Within rev-vdW-DF2, near-surface diffusion of O away from the bulk in Ni/Si-terminated NiSi(111) (axes b < a < c, 1.3 O atoms/nm², from its most stable site up to 2.15 Å deep to that on the surface) (remark: not checked against measurements; a host atom moved far off its site; metastable, as a structure with a displaced host atom lies over 1 eV lower; rough, as the saddle is mainly a motion of other atoms; the saddle leads to a state with a displaced host atom) is found to have a barrier zero-point correction ΔZPE of -0.02 eV and a rate prefactor ν at 300 °C of 7.5e+12 s⁻¹.